Calculated properties

Task: estimate the PBEsol on rescaled r2SCAN geometries result for S bound to the Si vacancy in VSi$_{2}$ (vanadium disilicide) (P6$_{2}$22, hexagonal) (5 V and 7 Si around the S atom, energy to form the vacancy counted, S$_{2}$ gas as the S source, removed Si placed in a pure Si reservoir) (remark: not checked against measurements).
Answer: solution energy without ZPE correction -0.13 eV and solution energy with zero-point vibrational energy (ZPVE) evaluated at the r2SCAN level -0.10 eV

Task: estimate the r2SCAN result for the Ge interstitial in Ta$_{2}$N (ditantalum nitride) (P$\bar{3}$1m, trigonal) (remark: not checked against measurements; a lower, disordered structure isn't counted; it pushes an atom of N off its site).
Answer: Ge defect formation energy (reference: elemental bulk Ge) 5.30 eV